Formula  measured  Theory  Remark  Result
CrVO4-type InVO4(011)/tetragonal BaSrTi2O6(110) [perovskite (100)] junction  -  r2SCAN+rVV10 with HSE06 band edges  -  ΔEv (film relative to the substrate) -1.08 eV; ΔEc (film relative to the substrate) 0.259 eV
half-Heusler HoNiSb(110)/cubic pyrochlore Ca2Ta2O7(110) junction  -  r2SCAN+rVV10 with HSE06 band edges  4f levels left out  ΔEv (film relative to the substrate) 3.34 eV; ΔEc (film relative to the substrate) 0.0419 eV
cubic InSb(110)/cubic Ge(110) junction  the interface of Ge with InSb: valence band offset 0 eV (in size), conduction band offset 0.5 eV (in size, (110) face, amorphous Ge overlayer, photoemission)  r2SCAN+rVV10 with HSE06 band edges  -  ΔEv (film relative to the substrate) -0.398 eV; ΔEc (film relative to the substrate) -0.852 eV
t-ZrO2(001)/tetragonal MnF2(100) junction, coincidence cell 2  -  r2SCAN+rVV10 with HSE06 band edges  -  ΔEv (film relative to the substrate) -1.40 eV; ΔEc (film relative to the substrate) -0.525 eV
B1 MgO(100)/trigonal MgBe2N2(10-11) junction  -  r2SCAN+rVV10 with HSE06 band edges  -  ΔEv (film relative to the substrate) -2.36 eV; ΔEc (film relative to the substrate) -1.09 eV
cubic BaS(100)/monoclinic TaON(100) junction, coincidence cell 2  -  r2SCAN+rVV10 with HSE06 band edges  -  ΔEv (film relative to the substrate) 1.19 eV; ΔEc (film relative to the substrate) 1.18 eV
SiO2(101) (P43212)/cubic Si(100) junction  the interface of Si with SiO2 (amorphous): conduction band offset 3.25 eV (SiO2's edge is the higher, film, oxide thermally grown on polished monocrystalline Si, Fowler-Nordheim tunnelling); the interface of SiO2 with Si: valence band offset 4.8 eV (Si's edge is the higher, hole barrier, approximate)  r2SCAN+rVV10 with HSE06 band edges  -  ΔEv (film relative to the substrate) -4.43 eV; ΔEc (film relative to the substrate) 2.05 eV
Fm-3m Xe(111) on R-3m RbLaSe2(0001)  -  r2SCAN+rVV10 with HSE06 band edges  -  ΔEv (film relative to the substrate) -5.26 eV; ΔEc (film relative to the substrate) -1.16 eV
Pm-3m LaAlO3(110) on R3m RbIO3(11-20), fit 2  -  r2SCAN+rVV10 with HSE06 band edges  -  ΔEv (film relative to the substrate) 0.367 eV; ΔEc (film relative to the substrate) 1.65 eV
P63/mmc Li3As(0001) on P63/m Si3N4(10-10)  -  r2SCAN+rVV10 with HSE06 band edges  -  ΔEv (film relative to the substrate) 1.48 eV; ΔEc (film relative to the substrate) -3.22 eV
R-3 CaSnF6(01-12) on P63mc InN(10-10)  -  r2SCAN+rVV10 with HSE06 band edges  -  ΔEv (film relative to the substrate) -4.77 eV; ΔEc (film relative to the substrate) 2.51 eV
cubic CoAl2O4(110)/cubic Si(110) junction  -  r2SCAN+rVV10 with HSE06 band edges  -  ΔEv (film relative to the substrate) -2.36 eV; ΔEc (film relative to the substrate) 1.61 eV
orthorhombic InS(101)/rhombohedral LiRhO2(0001) junction  -  r2SCAN+rVV10 with HSE06 band edges  -  ΔEv (film relative to the substrate) 0.542 eV; ΔEc (film relative to the substrate) -0.953 eV
wolframite-type ZnWO4(110)/rhombohedral LiCoO2(0001) junction  -  r2SCAN+rVV10 with HSE06 band edges  -  ΔEv (film relative to the substrate) -1.30 eV; ΔEc (film relative to the substrate) -1.20 eV
tetragonal CdSnAs2(110)/cubic BaSnO3(100) junction, coincidence cell 4  -  r2SCAN+rVV10 with HSE06 band edges  -  ΔEv (film relative to the substrate) 2.45 eV
cubic Sc2O3(110)/tetragonal AlInP2(112) [zincblende (110)] junction  -  r2SCAN+rVV10 with HSE06 band edges  -  ΔEv (film relative to the substrate) -2.07 eV; ΔEc (film relative to the substrate) 1.43 eV
tetragonal MgF2(110)/trigonal ZrSe2(0001) junction  -  r2SCAN+rVV10 with HSE06 band edges  -  ΔEv (film relative to the substrate) -5.25 eV; ΔEc (film relative to the substrate) 3.54 eV
tetragonal MnF2(100)/monoclinic TaON(100) junction  -  r2SCAN+rVV10 with HSE06 band edges  -  ΔEv (film relative to the substrate) -0.308 eV; ΔEc (film relative to the substrate) 1.43 eV
P-3m1 TiS2(0001) on R-3m B6O(10-11)  -  r2SCAN+rVV10 with HSE06 band edges  -  ΔEv (film relative to the substrate) 0.964 eV; ΔEc (film relative to the substrate) -1.23 eV
orthorhombic ScAlN2(010) [wurtzite (10-10)]/orthorhombic Si2N2O(110) junction  -  r2SCAN+rVV10 with HSE06 band edges  -  ΔEv (film relative to the substrate) 0.303 eV; ΔEc (film relative to the substrate) -2.14 eV
orthorhombic LaBO3(011)/hexagonal MoSe2(0001) junction  -  r2SCAN+rVV10 with HSE06 band edges  -  ΔEv (film relative to the substrate) -0.806 eV; ΔEc (film relative to the substrate) 4.53 eV
cubic BeSe(111)A/hexagonal MoTe2(0001) junction  -  r2SCAN+rVV10 with HSE06 band edges  -  ΔEv (film relative to the substrate) 0.316 eV; ΔEc (film relative to the substrate) 2.44 eV
cubic BaSe(100)/α-CaF2(111) junction  -  r2SCAN+rVV10 with HSE06 band edges  -  ΔEv (film relative to the substrate) 4.95 eV; ΔEc (film relative to the substrate) -1.88 eV
cubic InP(110)/trigonal BaZnO2(01-12) junction  -  r2SCAN+rVV10 with HSE06 band edges  -  ΔEv (film relative to the substrate) 1.29 eV; ΔEc (film relative to the substrate) -1.31 eV